{"formula": "AgTh₂Sb₃", "sg": "P4̄m2, no. 115", "xc": "DFT (PBEsol)", "formation energy [eV per atom]": -0.61}
{"formula": "wurtz-stannite SnCdAg₂S₄", "xc": "r²SCAN+rVV10", "volume [Å³ per atom]": 24.2}
{"formula": "SrAs", "sg": "R3̄m, no. 166", "xc": "r²SCAN+rVV10", "volume [Å³ per atom]": 30.6}
{"formula": "SnEuCaCl₆", "sg": "P3m1, no. 156", "xc": "r²SCAN+rVV10, calibrated", "isomer shift of ¹¹⁹Sn [mm/s]": 4.41}
{"formula": "BaRh2Al2", "sg": "I4/mmm", "case": "wavelength: 633, thickness: 10", "xc": "DFT (PBEsol)", "least plasma energy over polarisations [eV]": 4.36, "reflectance at 633 nm [%]": 56, "plasmonic quality −ε1/ε2 at 633 nm": 0.11, "lightness L*": 80, "redness a*": 2, "yellowness b*": -3}
{"formula": "TiPdS₂", "sg": "P3m1, no. 156", "xc": "r²SCAN+rVV10", "formation energy [eV per atom]": -1.02}
{"formula": "Ga₂YLa₂", "sg": "P4/mbm, no. 127", "xc": "DFT (r2SCAN)", "density [g/cm³]": 5.86, "cohesive energy [eV/atom]": 4.11, "states at Fermi level [per eV per atom]": 1.015}
{"formula": "Ga₂AuMg₆", "sg": "P6̄2m, no. 189", "xc": "DFT (r2SCAN)", "width of the hyperbolic range of photon energy [eV]": 0.00, "chroma C*": 2, "lightness L*": 90, "redness a*": 1, "yellowness b*": 2, "least plasma energy over polarisations [eV]": 4.73}
{"formula": "Rh₃LuH₄", "sg": "Pm3̄m, no. 221", "xc": "DFT (r2SCAN)", "volume [Å³ per atom]": 8.9}
{"formula": "SrPdCd2", "sg": "Cmcm", "xc": "r²SCAN, for the best-conducting or the mean polarisation", "energy of the lowest plasmon for the best-conducting or the mean polarisation [eV]": 8.18}
{"formula": "Rb₂NaScB₂O₆", "sg": "P3̄m1, no. 164", "xc": "hybrid DFT (HSE06)", "formation energy [eV per atom]": -2.50}
{"formula": "Be₂PdNi", "sg": "P4/mmm, no. 123", "xc": "DFT (r2SCAN)", "density [g/cm³]": 7.66, "cohesive energy [eV/atom]": 4.58, "states at Fermi level [per eV per atom]": 0.336}